First-principles data

## InAlP2 (indium aluminum phosphide) [#115], indium-site ruthenium (Ru_In)
HSE results
shortest Ru–P bond length, q = +1: 2.29 Å
off-center displacement of Ru (charge state +1): 0.02 Å
shortest Ru–P bond length, q = 0: 2.31 Å
off-center displacement of Ru (charge state 0): 0.02 Å
shortest Ru–P bond length, q = -1: 2.31 Å
off-center displacement of Ru (charge state -1): 0.01 Å